Q: What does HSEsol give for Cs12Pb11GaBr24Cl12 (space group Cm) (remark: the magnetic order is undecided)?
A: The magnetization M is 0.0 μB per atom.

Task: estimate the r²SCAN result for the (100) surface plane of orthorhombic MgPtIn (space group Pnma).
Answer: surface energy σ 1.0 J m⁻²

Task: estimate the GGA-PBEsol result for hexagonal Ti$_3$Cr$_2$Ge$_3$ (space group P6$_3$/mcm).
Answer: bulk modulus 173 GPa

Q: What does r2SCAN+rVV10 give for the (01$\bar{1}$2) surface plane of rhombohedral Hg$_2$In$_2$S (space group R$\bar{3}$m)?
A: The surface energy σ is 0.5 J m⁻².